DFT (PBEsol) run on intermetallic Sr4Zn in #87 finished: mean density of states in a window of roughly ±0.2 eV centred on EF = 1.219 states/eV per atom
r2SCAN+D3(BJ) run on ordered HfS0.5Te1.5 in #12, two-dimensional (2D) nanosheet, N = 2 layers finished: mean density of states in a window of roughly ±0.2 eV centred on EF = 0.135 states/eV per atom
DD-r2SCANH run on Al7 As3 Sb4 in #160 finished: theoretical max. energy gap near EF = 1.350 eV, theoretical energy of the lowest unoccupied state relative to the highest occupied state = 1.350 eV
HSE06 hybrid DFT run on Sn5Ge7 in Cm, Tl substituting for Sn (site 2 of 5), 1 in 10 finished: mean density of states in a window of roughly ±0.4 eV centred on EF = 0.133 states/eV per atom